* diamond cubic elemental silicon, substitutional magnesium dopant (MgSi), charge -1, spin 1/2, about C3v symmetry, nucleus: Si with 3 Si at 2.32 to 2.33 Å and 1 Mg at 2.66 Å, with the most spin: PBEsol on HSE06 geometries (remark: the isotropic part lacks core polarization) ²⁹Si isotropic hyperfine coupling constant -66.8 MHz, axial spin-dipolar term b of the ²⁹Si A-tensor (A∥ = a$_{iso}$ + 2b) -34.6 MHz